First-principles data

Calculations on InCrO4Cl (C2/m) with r2SCAN yield an electron effective mass of 2.80 mₑ.